DFT-r2SCAN gives the (111) surface of Sr3W2O9 (C2/c) an E_surf of 0.73 J/m².
As measured, Bi2O3 (β (tetragonal)) has a Young's modulus of 90 GPa (490 nm film on fused quartz, (021) oriented, nanoindentation). DFT-r2SCAN predicts that Bi2O3 (No. 195) has a shear modulus μ of 26 GPa and an E-modulus of 66 GPa.
DFT-r2SCAN gives IrNi4La (No. 65) a magnetic moment of 0.28 Bohr magnetons per atom.
r2SCAN+U gives a (101) slab of Ta2Ni2Mg2O9 (No. 60) an E_surf of 1.44 J/m².
DFT-r2SCAN gives AcWO4 (Cmcm) a computed band gap of 0.00 eV.
r2SCAN+U gives Cu31YCa15SrO64 (No. 1) a density of 5.04 g/cm3.
DFT-r2SCAN gives Cs8N21OH (No. 25) a bulk modulus B of 15 GPa.
DFT-HSE06 gives MgNa2GeO4 (No. 82) a computed Eg^dir of 5.34 eV, a density of 3.23 g/cm3 and an energy relative to competing phases of 17 meV per atom.